Computed values

crystal & space group & functional & result \\
\hline
Li₄Cu₃CrO₈ & R-3m, rhombohedral & DFT-r2SCAN & VB1–VB2 splitting in the spin channel of the VBM 0.01 eV \\
BiBeF₅ & C2/c, monoclinic & DFT-r2SCAN & formation enthalpy -2.91 eV/atom \\